DFT results

AlHf2 in I4/mmm, #139 | PBEsol | lowest optical phonon frequency at Γ (imaginary shown as negative): 127.8 cm⁻¹
Al2GaInN3P in Pm, #6 | PBEsol | lowest optical phonon frequency at Γ (imaginary shown as negative): 36.10 cm⁻¹
In3P2Sb in P-4m2, #115 | HSE06 | lowest optical phonon frequency at Γ (imaginary shown as negative): 34.59 cm⁻¹
chalcopyrite AlCuSe2, +1.5% [110] uniaxial strain | r2SCAN | lowest optical phonon frequency at Γ (imaginary shown as negative): 63.66 cm⁻¹